Within r2SCAN on HSE06 geometries, the Mg_{C}–O_{C} complex in diamond (C) (0 charge state, spin-1, near-Cs symmetry) (remark: such values missed their lab check; the ground state is unsure; not corrected for spin contamination) is found to have a spin-spin dipolar zero-field splitting parameter D of -3163 MHz and a spin-spin ZFS parameter abs(ESS) of 232 MHz.
The Mg_{Al}–N_{O} complex in α-Al₂O₃ (0 charge state, S = 1, near-C1 symmetry) was studied in DD-PBE0 on HSE06 geometries (remark: such values missed their lab check; not corrected for spin contamination), where its spin-spin dipolar zero-field splitting parameter D equals 44389 MHz and its spin-spin ZFS parameter abs(ESS) equals 389 MHz.